crystal & system & theory & remark & result \\
\hline
N on Si's site near the interface of HfO2/SiO2 on Si0.75Ge0.25(001) strained to Si & 2.7 Å into the Si0.75Ge0.25 from interface 1, the upper (001) face of Si0.75Ge0.25 against SiO2 & HISS & one site in one model; the same calculation in HSE06 missed its lab check & trap energy E$_{T}$ − E$_{V}$ for the 0/-1 transition, with respect to the Si$_{0.75}$Ge$_{0.25}$ valence band 0.85 eV \\
O vacancy near the interface of SiO$_{2}$ on a Si$_{0.75}$Ge$_{0.25}$(001) layer strained to the Si lattice & 0.7 Å into the amorphous SiO2 from interface 2, at a site bonded to 2 Si & r2SCAN meta-GGA & one site in one model; one charge is only metastable; the same calculation in HSE06 missed its lab check & trap energy E$_{T}$ − E$_{V}$ for the +2/+1 transition, with respect to the Si$_{0.75}$Ge$_{0.25}$ valence band -0.45 eV; trap energy E$_{T}$ − E$_{V}$ for the +2/0 transition, with respect to the Si$_{0.75}$Ge$_{0.25}$ valence band -1.23 eV; trap energy E$_{T}$ − E$_{V}$ for the +1/0 transition, with respect to the Si$_{0.75}$Ge$_{0.25}$ valence band -2.01 eV \\
V_Ge near the interface of a pseudomorphic Si$_{0.75}$Ge$_{0.25}$ epilayer on Si(001) & 3.4 Å into the Si0.75Ge0.25 from interface 1, at a site bonded to 2 Ge + 2 Si & TASK & one site in one model; one charge is only metastable; the same calculation in HSE06 missed its lab check & trap energy E$_{T}$ − E$_{V}$ for the +2/+1 transition, with respect to the Si$_{0.75}$Ge$_{0.25}$ valence band -0.29 eV \\